Q: What does r²SCAN+D3(BJ) give for a neutral vacancy on the N sublattice (V_N) (next to 2 Mo and 4 Ti) in Mo1 N7 Ti4 Zr2 [#2] (42 atoms per supercell, pure elements as reference)?
A: The defect formation energy is 1.40 eV.

Task: estimate the PET-OMAD-S (machine-learned potential) result for a neutral vacancy on the Mg sublattice (V_Mg) (next to 10 Mg and 2 Y) in Mg5 Y1 [#155] (in the magnesium-rich limit, using a cell of 24 atoms).
Answer: defect formation energy 1.01 eV

Q: What does HSE give for a neutral Sc vacancy (next to 11 H) in Sc4H11F [Cm] (32-atom cell, from the pure elements) (remark: doubtful: it includes the strain energy of another functional's geometry)?
A: The defect formation energy is 5.30 eV.

Q: What does SevenNet-0 (machine-learned potential) give for a neutral vacancy on the Sr sublattice (V_Sr) (4-fold site) in O8 Sr3 Ta2 [#166] (52 atoms per supercell, pure elements as reference) (remark: doubtful: the cell's symmetry or starting geometry may have kept it from a lower structure)?
A: The defect formation energy is 6.64 eV.

Q: What does LDA give for neutral antisite Ir on the Zn sublattice (Ir_Zn) in Ir1 O5 Sr1 Zn1 [#15] (32 atoms per supercell, pure elements as reference) (remark: doubtful: it includes the strain energy of another functional's geometry)?
A: The defect formation energy is 2.21 eV.

Q: What does WC give for a neutral vacancy on the S sublattice (V_S) (next to 4 Cd) in Cd7 Hg1 S2 Se6 [#156] (32 atoms per supercell, pure elements as reference) (remark: doubtful: it includes the strain energy of another functional's geometry)?
A: The defect formation energy is 3.20 eV.

Task: estimate the PET-OMat-S (machine-learned potential) result for neutral antisite Ge on the vanadium sublattice (Ge_V) in Ge1 V6 W1 [#200] (32 atoms per supercell, pure elements as reference).
Answer: defect formation energy 0.21 eV

Q: What does r²SCAN+D3(BJ)-ATM give for a neutral Cu interstitial (Cu_i) in Al1 Cu2 Hf1 [#194] (32 atoms per supercell, pure elements as reference)?
A: The defect formation energy is 0.26 eV.

Task: estimate the r²SCAN result for a neutral Mo-on-Pt antisite in TiMo5PtAl [Pmm2] (32-atom cell, from the pure elements).
Answer: defect formation energy 1.09 eV

Q: What does r²SCAN give for a neutral vacancy on the La sublattice (V_La) (next to 3 P and 3 Te) in As1 La8 P3 Te4 [#166] (32 atoms per supercell, pure elements as reference)?
A: The defect formation energy is 3.57 eV.

Task: estimate the r²SCAN+SOC result for a neutral vacancy on the Zn sublattice (V_Zn) (site 1 of 3) in Ba2 Pd1 Pt3 Zn4 [#115] (30 atoms per supercell, pure elements as reference) (remark: doubtful: it includes the strain energy of another functional's geometry).
Answer: defect formation energy 1.37 eV

Task: estimate the r²SCAN result for neutral antisite As on the Nb sublattice (As_Nb) in As1 Nb1 O4 [#7] (24 atoms per supercell, pure elements as reference).
Answer: defect formation energy 6.82 eV

Q: What does HSE give for a neutral vacancy on the Ni sublattice (V_Ni) (4-fold site) in Ca2 Ga1 Ge4 Ni3 [#115] (30 atoms per supercell, pure elements as reference) (remark: doubtful: it includes the strain energy of another functional's geometry)?
A: The defect formation energy is 0.85 eV.

Task: estimate the HSE result for a neutral vacancy on the Se sublattice (V_Se) (site 1 of 6) in B2 Ba1 Se6 Si1 [#1] (30 atoms per supercell, pure elements as reference) (remark: doubtful: it includes the strain energy of another functional's geometry).
Answer: defect formation energy 2.21 eV

Task: estimate the MS-PBEl result for a neutral vacancy on the Pd sublattice (V_Pd) (site 4 of 4) in Pd9 Ti1 Y2 [#123] (24 atoms per supercell, pure elements as reference) (remark: doubtful: it includes the strain energy of another functional's geometry).
Answer: defect formation energy 1.89 eV

Task: estimate the PET-OMat-S+D3(BJ) (machine-learned potential) result for neutral antisite As on the P sublattice (As_P) (site 2 of 3) in As5 In8 P3 [#160] (48 atoms per supercell, pure elements as reference).
Answer: defect formation energy 0.01 eV

Q: What does LDA give for a neutral vacancy on the Al sublattice (V_Al) (site 2 of 3) in Al3 Ga1 In3 N7 [#160] (42 atoms per supercell, pure elements as reference) (remark: doubtful: it includes the strain energy of another functional's geometry)?
A: The defect formation energy is 8.44 eV.

Q: What does r²SCAN+SOC give for neutral antisite In on the Cu sublattice (In_Cu) (site 2 of 2) in Cu6 In1 Zn6 [#12] (26 atoms per supercell, pure elements as reference) (remark: doubtful: it includes the strain energy of another functional's geometry)?
A: The defect formation energy is 1.32 eV.

Task: estimate the r²SCAN result for a neutral vacancy on the Sn sublattice (V_Sn) (next to 4 C) in C4 Ge2 Si3 Sn3 [#8] (36 atoms per supercell, pure elements as reference).
Answer: defect formation energy 2.49 eV

Q: What does MACE-MPA-0 (machine-learned potential) give for neutral antisite Ir on the Rh sublattice (Ir_Rh) in Ir2 Rh1 [#123] (in the iridium-rich limit, using a cell of 54 atoms)?
A: The defect formation energy is -0.05 eV.

Task: estimate the GGA-PBEsol result for a neutral vacancy on the Zr sublattice (V_Zr) in La1 Te3 Zr1 [#12] (30 atoms per supercell, pure elements as reference).
Answer: defect formation energy 2.48 eV

Task: estimate the r²SCAN result for a neutral Ga interstitial (Ga_i) in Ga1 O2 Tl1 [#46] (32 atoms per supercell, pure elements as reference).
Answer: defect formation energy 2.89 eV

Task: estimate the HSE result for a neutral vacancy on the Be sublattice (V_Be) in Be1 Cd2 Mg1 Te4 [#8] (48 atoms per supercell, pure elements as reference) (remark: doubtful: it includes the strain energy of another functional's geometry).
Answer: defect formation energy 2.59 eV

Task: estimate the r²SCAN+D3(BJ) result for neutral antisite W on the Ta sublattice (W_Ta) in O4 Ta1 W1 [#8] (36 atoms per supercell, pure elements as reference).
Answer: defect formation energy 1.07 eV

Q: What does r²SCAN give for neutral O at an interstitial site (O_i) in Pd3 Se4 Y1 [#223] (32 atoms per supercell, pure elements as reference)?
A: The defect formation energy is 1.93 eV.

Task: estimate the HSE result for a neutral P vacancy (site 1 of 3) in W2P3 [C2/m] (30-atom cell, W-rich) (remark: doubtful: it includes the strain energy of another functional's geometry).
Answer: defect formation energy 3.00 eV

Q: What does HSE give for neutral antisite As on the Ga sublattice (As_Ga) (site 1 of 2) in As1 Ga2 In2 N3 [#8] (32 atoms per supercell, pure elements as reference) (remark: doubtful: it includes the strain energy of another functional's geometry)?
A: The defect formation energy is 3.18 eV.

Task: estimate the GGA-PBEsol result for neutral antisite Zr on the Pd sublattice (Zr_Pd) (next to 8 Pd and 4 Sc) in Pd6 Sc1 Zr1 [#123] (32 atoms per supercell, pure elements as reference) (remark: doubtful).
Answer: defect formation energy 1.60 eV

Task: estimate the r²SCAN result for a neutral H interstitial in HfZn8 [I4/mmm] (27-atom cell, Hf-rich).
Answer: defect formation energy 0.28 eV

Q: What does HSE give for a neutral N vacancy (site 1 of 5) in Ga8N7P [Cm] (32-atom cell, from the pure elements) (remark: doubtful: it includes the strain energy of another functional's geometry)?
A: The defect formation energy is 3.04 eV.

Task: estimate the SevenNet-l3i5+D3(BJ) (machine-learned potential) result for a neutral O vacancy (site 6 of 9) in La2Y3LuO9 [P3m1] (45-atom cell, from the pure elements).
Answer: defect formation energy 6.74 eV

Q: What does MS-B86bl give for a neutral O vacancy in Sc5O2 [P-1] (28-atom cell, Sc-rich) (remark: doubtful: it includes the strain energy of another functional's geometry)?
A: The defect formation energy is 0.04 eV.